First-principles data

compound & space group & case & method & remark & result \\
\hline
beta-Si3N4 & P63/m & P on Si's site next to interstitial H, in its lowest form at each charge & HSE06 & the pair may not be bound; not checked against measurements & formation energy change ΔE_form at the VBM for defect charge +2 and a -1.5% hydrostatic change in cell volume -14 meV; formation energy change ΔE_form at the VBM for defect charge +2 and a +1.5% hydrostatic change in cell volume 12 meV; change in defect formation energy at -2% biaxial strain in the (001) plane for charge state +2, with the Fermi level at the VBM 34 meV; change in defect formation energy at +2% biaxial strain in the (001) plane for charge state +2, with the Fermi level at the VBM -67 meV; ΔE_form (-1% strain, uniaxial stress ∥ [100], q = +2, EF at VBM, most stable orientation) 2 meV; ΔE_form (+1% strain, uniaxial stress ∥ [100], q = +2, EF at VBM, most stable orientation) -16 meV \\
ordered Hf0.5Zr0.5O2 & #7 & Cr_Hf center, ordered alloy, lowest-energy configuration for each charge state & HSE06 & the supercell may bias an open shell's anisotropy; not checked against measurements & formation energy change ΔE_form at the VBM for defect charge -2 and a -1.5% hydrostatic change in cell volume 64 meV; formation energy change ΔE_form at the VBM for defect charge -2 and a +1.5% hydrostatic change in cell volume -62 meV; change in defect formation energy at -2% biaxial strain in the (001) plane for charge state -2, with the Fermi level at the VBM -37 meV; change in defect formation energy at +2% biaxial strain in the (001) plane for charge state -2, with the Fermi level at the VBM -31 meV; ΔE^f (q = -2, EF = Ev, σ ∥ [100], ε = -1%) -30 meV; ΔE^f (q = -2, EF = Ev, σ ∥ [100], ε = +1%) 23 meV \\
zinc-blende InP & F-43m & C on P's site, in its lowest form at each charge & HSE06 & - & formation energy change ΔE_form at the VBM for defect charge -1 and a -1.5% hydrostatic change in cell volume -149 meV; formation energy change ΔE_form at the VBM for defect charge -1 and a +1.5% hydrostatic change in cell volume 142 meV; change in defect formation energy at -2% biaxial strain in the (001) plane for charge state -1, with the Fermi level at the VBM -259 meV; change in defect formation energy at +2% biaxial strain in the (001) plane for charge state -1, with the Fermi level at the VBM 50 meV; ΔE^f (q = -1, EF = Ev, σ ∥ [110], ε = -1%) -96 meV; ΔE^f (q = -1, EF = Ev, σ ∥ [110], ε = +1%) 12 meV \\
α-quartz SiO2 & P3221 & Be on Si's site, in its lowest form at each charge & HSE06 & the supercell may bias an open shell's anisotropy; not checked against measurements & formation energy change ΔE_form at the VBM for defect charge -1 and a -1.5% hydrostatic change in cell volume 15 meV; formation energy change ΔE_form at the VBM for defect charge -1 and a +1.5% hydrostatic change in cell volume -22 meV; change in defect formation energy at -2% biaxial strain in the (001) plane for charge state -1, with the Fermi level at the VBM 82 meV; change in defect formation energy at +2% biaxial strain in the (001) plane for charge state -1, with the Fermi level at the VBM -127 meV; ΔE_form (-1% strain, uniaxial stress ∥ [100], q = -1, EF at VBM, most stable orientation) 2 meV; ΔE_form (+1% strain, uniaxial stress ∥ [100], q = -1, EF at VBM, most stable orientation) -54 meV \\
monoclinic Ga2O3 & - & (Ge_Ga + H_i) complex, minimum-energy configuration at every charge state & HSE06 & not checked against measurements & formation energy change ΔE_form of the defect in charge state 0 for a -1.5% hydrostatic change in cell volume 63 meV; formation energy change ΔE_form of the defect in charge state 0 for a +1.5% hydrostatic change in cell volume -59 meV; ΔE_form (-2% biaxial strain, (001) plane, q = 0) 36 meV; ΔE_form (+2% biaxial strain, (001) plane, q = 0) -13 meV; ΔE^f (q = 0, σ ∥ [100], ε = -1%) 42 meV; ΔE^f (q = 0, σ ∥ [100], ε = +1%) -38 meV \\
baddeleyite-type HfO2 & - & (Mg_Hf + V_O) complex, minimum-energy configuration at every charge state & HSE06 & the supercell may bias an open shell's anisotropy; a doubtful electronic state; not checked against measurements & formation energy change ΔE_form at the VBM for defect charge -1 and a -1.5% hydrostatic change in cell volume -10 meV; formation energy change ΔE_form at the VBM for defect charge -1 and a +1.5% hydrostatic change in cell volume 25 meV; change in defect formation energy at -2% biaxial strain in the (001) plane for charge state -1, with the Fermi level at the VBM 10 meV; change in defect formation energy at +2% biaxial strain in the (001) plane for charge state -1, with the Fermi level at the VBM -39 meV; ΔE^f (q = -1, EF = Ev, σ ∥ [100], ε = -1%) 45 meV; ΔE^f (q = -1, EF = Ev, σ ∥ [100], ε = +1%) -45 meV \\
bixbyite Y2O3 & - & (Si_Y + H_i) complex, minimum-energy configuration at every charge state & HSE06 & not checked against measurements & formation energy change ΔE_form at the VBM for defect charge +2 and a -1.5% hydrostatic change in cell volume -126 meV; formation energy change ΔE_form at the VBM for defect charge +2 and a +1.5% hydrostatic change in cell volume 108 meV; strain-induced change in formation energy of the defect in charge state +2 with the Fermi level at the valence band maximum, most favourable orientation, (001) biaxial strain of -2% -205 meV; strain-induced change in formation energy of the defect in charge state +2 with the Fermi level at the valence band maximum, most favourable orientation, (001) biaxial strain of +2% 139 meV; ΔE_form (-1% strain, uniaxial stress ∥ [110], q = +2, EF at VBM, most stable orientation) -58 meV; ΔE_form (+1% strain, uniaxial stress ∥ [110], q = +2, EF at VBM, most stable orientation) 14 meV \\
wurtzite AlN & #186 & (Ge_Al + H_i) complex, minimum-energy configuration at every charge state & HSE06 & the pair may not be bound; not checked against measurements & formation energy change ΔE_form at the VBM for defect charge +2 and a -1.5% hydrostatic change in cell volume 130 meV; formation energy change ΔE_form at the VBM for defect charge +2 and a +1.5% hydrostatic change in cell volume -126 meV; change in defect formation energy at -2% biaxial strain in the (001) plane for charge state +2, with the Fermi level at the VBM -137 meV; change in defect formation energy at +2% biaxial strain in the (001) plane for charge state +2, with the Fermi level at the VBM 174 meV; ΔE_form (-1% strain, uniaxial stress ∥ [100], q = +2, EF at VBM, most stable orientation) -36 meV; ΔE_form (+1% strain, uniaxial stress ∥ [100], q = +2, EF at VBM, most stable orientation) 33 meV \\
c-In2O3 & - & P_O center, minimum-energy configuration at every charge state & HSE06 & not checked against measurements & formation energy change ΔE_form at the VBM for defect charge +1 and a -1.5% hydrostatic change in cell volume 259 meV; formation energy change ΔE_form at the VBM for defect charge +1 and a +1.5% hydrostatic change in cell volume -257 meV; strain-induced change in formation energy of the defect in charge state +1 with the Fermi level at the valence band maximum, most favourable orientation, (001) biaxial strain of -2% 0 meV; strain-induced change in formation energy of the defect in charge state +1 with the Fermi level at the valence band maximum, most favourable orientation, (001) biaxial strain of +2% -542 meV; ΔE_form (-1% strain, uniaxial stress ∥ [110], q = +1, EF at VBM, most stable orientation) -34 meV; ΔE_form (+1% strain, uniaxial stress ∥ [110], q = +1, EF at VBM, most stable orientation) -145 meV \\
wurtzite ZnO & P63mc & Ni on Zn's site, in its lowest form at each charge & HSE06 & a doubtful electronic state; not checked against measurements & formation energy change ΔE_form of the defect in charge state 0 for a -1.5% hydrostatic change in cell volume -3 meV; formation energy change ΔE_form of the defect in charge state 0 for a +1.5% hydrostatic change in cell volume 2 meV; ΔE_form (+2% biaxial strain, (001) plane, q = 0) -32 meV; ΔE_form (-1% strain, uniaxial stress ∥ [100], q = 0, most stable orientation) -7 meV; ΔE_form (+1% strain, uniaxial stress ∥ [100], q = 0, most stable orientation) -17 meV \\
zincblende SiC & - & Mn_Si center, minimum-energy configuration at every charge state & HSE06 & not checked against measurements & formation energy change ΔE_form at the VBM for defect charge +1 and a -1.5% hydrostatic change in cell volume 25 meV; formation energy change ΔE_form at the VBM for defect charge +1 and a +1.5% hydrostatic change in cell volume -27 meV; strain-induced change in formation energy of the defect in charge state +1 with the Fermi level at the valence band maximum, most favourable orientation, (001) biaxial strain of -2% 114 meV; strain-induced change in formation energy of the defect in charge state +1 with the Fermi level at the valence band maximum, most favourable orientation, (001) biaxial strain of +2% 87 meV; ΔE_form (-1% strain, uniaxial stress ∥ [110], q = +1, EF at VBM, most stable orientation) 78 meV; ΔE_form (+1% strain, uniaxial stress ∥ [110], q = +1, EF at VBM, most stable orientation) 25 meV \\
B2 NiAl & #221 & Ti_Al center & PBEsol & not checked against measurements & ΔE^f (hydrostatic, ΔV/V0 = -1.5%) 50 meV; ΔE^f (hydrostatic, ΔV/V0 = +1.5%) -47 meV; change in defect formation energy at -2% biaxial strain in the (001) plane 54 meV; change in defect formation energy at +2% biaxial strain in the (001) plane -31 meV; strain-induced shift in formation energy, uniaxial stress along [100], ε = -1% 8 meV; strain-induced shift in formation energy, uniaxial stress along [100], ε = +1% -6 meV \\
C & Fd-3m & vacancy of C, in its lowest form at each charge & HSE06 & the spin is unsure & formation energy change ΔE_form of the defect in charge state 0 for a -1.5% hydrostatic change in cell volume 29 meV; formation energy change ΔE_form of the defect in charge state 0 for a +1.5% hydrostatic change in cell volume -41 meV; E_f(ε) − E_f(0) for charge state q = 0, biaxial strain ε = -2% in the (001) plane, most favorable orientation -126 meV; E_f(ε) − E_f(0) for charge state q = 0, biaxial strain ε = +2% in the (001) plane, most favorable orientation -278 meV; ΔE_form (-1% strain, uniaxial stress ∥ [110], q = 0, most stable orientation) -15 meV; ΔE_form (+1% strain, uniaxial stress ∥ [110], q = 0, most stable orientation) -63 meV \\
α-quartz GeO2 & P3121 & F on O's site next to a vacancy of Ge, in its lowest form at each charge & HSE06 & the supercell may bias an open shell's anisotropy; not checked against measurements & formation energy change ΔE_form of the defect in charge state 0 for a -1.5% hydrostatic change in cell volume -41 meV; formation energy change ΔE_form of the defect in charge state 0 for a +1.5% hydrostatic change in cell volume 36 meV; ΔE_form (+2% biaxial strain, (001) plane, q = 0) 142 meV; ΔE_form (-1% strain, uniaxial stress ∥ [100], q = 0, most stable orientation) -121 meV; ΔE_form (+1% strain, uniaxial stress ∥ [100], q = 0, most stable orientation) -22 meV \\
diamond cubic Si & - & N_Si center, minimum-energy configuration at every charge state & HSE06 & - & formation energy change ΔE_form at the VBM for defect charge -1 and a -1.5% hydrostatic change in cell volume -207 meV; formation energy change ΔE_form at the VBM for defect charge -1 and a +1.5% hydrostatic change in cell volume 195 meV; strain-induced change in formation energy of the defect in charge state -1 with the Fermi level at the valence band maximum, most favourable orientation, (001) biaxial strain of -2% -517 meV; strain-induced change in formation energy of the defect in charge state -1 with the Fermi level at the valence band maximum, most favourable orientation, (001) biaxial strain of +2% 113 meV; ΔE_form (-1% strain, uniaxial stress ∥ [110], q = -1, EF at VBM, most stable orientation) -231 meV; ΔE_form (+1% strain, uniaxial stress ∥ [110], q = -1, EF at VBM, most stable orientation) -46 meV \\
zincblende Si0.5Ge0.5 & #216 & Zn_Si center, ordered alloy, lowest-energy configuration for each charge state & HSE06 & not checked against measurements & formation energy change ΔE_form of the defect in charge state 0 for a -1.5% hydrostatic change in cell volume 32 meV; formation energy change ΔE_form of the defect in charge state 0 for a +1.5% hydrostatic change in cell volume -35 meV; E_f(ε) − E_f(0) for charge state q = 0, biaxial strain ε = -2% in the (001) plane, most favorable orientation -96 meV; ΔE_form (-1% strain, uniaxial stress ∥ [110], q = 0, most stable orientation) -19 meV; ΔE_form (+1% strain, uniaxial stress ∥ [110], q = 0, most stable orientation) -62 meV \\